Calculated properties

Calculations on LaNbNi₂Sn₂ (Pmn2₁, orthorhombic) with r2SCAN meta-GGA yield a closest Nb–Ni contact distance of 2.39 Å, a closest Ni–Sn contact distance of 2.54 Å and a closest La–Ni contact distance of 2.84 Å.

With r2SCAN+rVV10, we obtain for SrCa₂Sn₃Te₆ (C2/m, monoclinic) a principal EFG component Vzz at the Sr site of 0.90 ×10²¹ V/m², a Sr-site field-gradient asymmetry parameter of 0.74, an abs(CQ) for Sr of 6.64 MHz, a frequency of the uppermost Sr NQR line of 1.06 MHz, a principal EFG component Vzz at the Ca site of -0.37 ×10²¹ V/m² and a Ca-site field-gradient asymmetry parameter of 0.08.

Calculations on Ca₃Ni₃Si₂ (Pnma, orthorhombic) with r2SCAN meta-GGA (remark: metallic, and in good metals electrons carry most of the heat) yield a κe at room temperature (Wiedemann–Franz, PBEsol) of 15 W/(m·K), a K/G of 1.61, a longitudinal sound velocity vL of 5.29 km/s, a transverse acoustic velocity of 3.08 km/s, an average sound speed v_avg of 3.42 km/s, a characteristic Debye temperature Θ of 373 K and a glass limit of κ_lat of 0.85 W/(m·K).

With r2SCAN+rVV10, we obtain for AuAlAt₄ (I4̄, tetragonal) a closest Al–At contact distance of 2.66 Å and a closest Au–At contact distance of 2.87 Å.

With r2SCAN+rVV10, we obtain for ordered TlI₀.₈Br₀.₂ (Immm, orthorhombic) a V/N of 41 Å³ per atom.

Calculations on Ho₅Tl₃ (I4/mcm, tetragonal) with r2SCAN meta-GGA yield an electron population outside the atomic regions per formula unit of 0.15.

Calculations on C16H16ClNO2S (P-1) with r2SCAN+rVV10 yield a ΔHf of -0.1 eV/atom.

With r2SCAN+rVV10, we obtain for Ac₂IrTe (R3̄m, rhombohedral) a closest Ac–Ir contact distance of 3.03 Å and a closest Ac–Te contact distance of 3.43 Å.

Calculations on CsAuI₂Br (I4/mmm, tetragonal) with r2SCAN+rVV10 yield a calculated direct band gap with SOC of 0.48 eV.

Calculations on MgPt4CuGa2 (R-3m) with r2SCAN meta-GGA yield an absorption cross section per unit volume of a small sphere in water from 400 to 700 nm of 23 μm²/μm³ and an absorption cross section per unit volume of a small sphere in water from 700 to 1350 nm of 5.4 μm²/μm³.

With r2SCAN+U, we obtain for Ac₃Al₂TiO₉ (C2/m, monoclinic) a hole mass along an axis tilted 15° from [101̄] of 9.2 m_0, a hole effective mass at 20 degrees from the direction perpendicular to the ab plane of 22 m_0 and a hole mass along the b-axis of 23 m_0.

Calculations on MoS₂Br₁₂ (C2/m, monoclinic) with r2SCAN+U+rVV10 shifted to the HSE06 gap yield a refractive index at 589 nm in a direction 21° from the a axis of 2.55, a refractive index at 589 nm for light polarized along b of 2.77 and a principal index of refraction at λ = 589 nm with vibration direction 17° from c of 3.17.

Calculations on Mg₄NiPt₅ (P4/mmm, tetragonal) with r2SCAN meta-GGA yield a μ_Ni of 1.04 μ_B.

With HSE06 hybrid DFT, we obtain for Ba₂CuO₃ (Immm, orthorhombic) a calculated band gap of 2.5 eV.

Calculations on CaAu11Si (C2/m) with r2SCAN meta-GGA yield a V/N of 19 Å³ per atom.

Calculations on BaCaMnTe3 (Cmcm) with r2SCAN+rVV10 yield a ⟨V_Bader⟩(Ba) of 29.1 Å3, a ⟨V_Bader⟩(Ca) of 14.4 Å3, a ⟨V_Bader⟩(Mn) of 16.1 Å3 and a ⟨V_Bader⟩(Te) of 46.8 Å3.